Formula & Symmetry & Functional & Result \\
\hline
Cs2LiVO4 & Cmc21, no. 36 & r2SCAN+rVV10 & change of the mean refractive index with pressure 15.73 10⁻³ per GPa; largest acousto-optic figure of merit for longitudinal sound 11.81 10⁻¹⁵ s³/kg; largest Brillouin figure n⁷p²/ρv 194 10⁻⁹ m² s/kg \\
Mg3AsBr3 & Pm-3m & r2SCAN+rVV10 & change of the mean refractive index with pressure -0.47 10⁻³ per GPa; largest stress-optic coefficient 7.62 per TPa; largest acousto-optic figure of merit for longitudinal sound 1.25 10⁻¹⁵ s³/kg; largest Brillouin figure n⁷p²/ρv 12.0 10⁻⁹ m² s/kg \\
pyrochlore Pr2Hf2O7 & - & DFT (r2SCAN) & change of the mean refractive index with pressure 0.62 10⁻³ per GPa; largest stress-optic coefficient 5.35 per TPa; largest acousto-optic figure of merit for longitudinal sound 0.65 10⁻¹⁵ s³/kg; largest Brillouin figure n⁷p²/ρv 32.7 10⁻⁹ m² s/kg \\
beta-TeO2 & Pbca & r2SCAN+rVV10 & change of the mean refractive index with pressure 40.79 10⁻³ per GPa; largest stress-optic coefficient 46.78 per TPa; largest acousto-optic figure of merit for longitudinal sound 104.8 10⁻¹⁵ s³/kg; largest Brillouin figure n⁷p²/ρv 1716 10⁻⁹ m² s/kg \\
BaSrNH & R3m, no. 160 & r2SCAN+rVV10 & change of the mean refractive index with pressure 23.76 10⁻³ per GPa; largest stress-optic coefficient 41.78 per TPa; largest acousto-optic figure of merit for longitudinal sound 40.16 10⁻¹⁵ s³/kg; largest Brillouin figure n⁷p²/ρv 2253 10⁻⁹ m² s/kg \\
Li3Be2I7 & C2/m & r2SCAN+rVV10 & change of the mean refractive index with pressure 73.49 10⁻³ per GPa; largest stress-optic coefficient 24.2 per TPa; largest acousto-optic figure of merit for longitudinal sound 172.82 10⁻¹⁵ s³/kg; largest Brillouin figure n⁷p²/ρv 782 10⁻⁹ m² s/kg \\
RbOCN & P4/nmm, no. 129 & DFT (r2SCAN) & change of the mean refractive index with pressure 20.16 10⁻³ per GPa; largest acousto-optic figure of merit for longitudinal sound 11.84 10⁻¹⁵ s³/kg; largest Brillouin figure n⁷p²/ρv 388.5 10⁻⁹ m² s/kg \\
FrBiF6 & R-3, no. 148 & DFT-PBEsol & change of the mean refractive index with pressure 62.32 10⁻³ per GPa; largest stress-optic coefficient 22.59 per TPa; largest acousto-optic figure of merit for longitudinal sound 80.9 10⁻¹⁵ s³/kg \\
double perovskite Ba2YSbO6 & Fm-3m, no. 225 & DFT (r2SCAN) & change of the mean refractive index with pressure 0.01 10⁻³ per GPa; largest stress-optic coefficient 2.5 per TPa; largest acousto-optic figure of merit for longitudinal sound 0.15 10⁻¹⁵ s³/kg; largest Brillouin figure n⁷p²/ρv 7.6 10⁻⁹ m² s/kg \\
RbClF2 & R-3m, no. 166 & r2SCAN+rVV10 & change of the mean refractive index with pressure 17.15 10⁻³ per GPa; largest stress-optic coefficient 8.47 per TPa; largest acousto-optic figure of merit for longitudinal sound 9.10 10⁻¹⁵ s³/kg; largest Brillouin figure n⁷p²/ρv 277.6 10⁻⁹ m² s/kg \\
CsGaSe2-mC16 & - & r2SCAN+rVV10 & change of the mean refractive index with pressure 59.29 10⁻³ per GPa; largest acousto-optic figure of merit for longitudinal sound 130.16 10⁻¹⁵ s³/kg; largest Brillouin figure n⁷p²/ρv 926 10⁻⁹ m² s/kg \\
Na3BP2 & R-3c & r2SCAN+rVV10 & change of the mean refractive index with pressure 16.86 10⁻³ per GPa; largest stress-optic coefficient 41.78 per TPa; largest acousto-optic figure of merit for longitudinal sound 24.96 10⁻¹⁵ s³/kg; largest Brillouin figure n⁷p²/ρv 1234 10⁻⁹ m² s/kg \\
Cs2AgCuO2 & C2/m & r2SCAN+rVV10 & change of the mean refractive index with pressure 40.10 10⁻³ per GPa; largest stress-optic coefficient 51.8 per TPa; largest acousto-optic figure of merit for longitudinal sound 188.28 10⁻¹⁵ s³/kg; largest Brillouin figure n⁷p²/ρv 956.6 10⁻⁹ m² s/kg \\
Rb2(N3)Br & P4/mbm & r2SCAN+rVV10 & change of the mean refractive index with pressure 21.06 10⁻³ per GPa; largest stress-optic coefficient 9.5 per TPa; largest acousto-optic figure of merit for longitudinal sound 10.16 10⁻¹⁵ s³/kg; largest Brillouin figure n⁷p²/ρv 191 10⁻⁹ m² s/kg \\
GaAl4As5 & Imm2, no. 44 & r2SCAN+rVV10 & change of the mean refractive index with pressure -11.11 10⁻³ per GPa; largest stress-optic coefficient 16.7 per TPa; largest acousto-optic figure of merit for longitudinal sound 16.51 10⁻¹⁵ s³/kg; largest Brillouin figure n⁷p²/ρv 154.6 10⁻⁹ m² s/kg \\
YMg2SbO6 & R3 & DFT (r2SCAN) & change of the mean refractive index with pressure -0.53 10⁻³ per GPa; largest stress-optic coefficient 3.92 per TPa; largest acousto-optic figure of merit for longitudinal sound 0.45 10⁻¹⁵ s³/kg; largest Brillouin figure n⁷p²/ρv 14.7 10⁻⁹ m² s/kg \\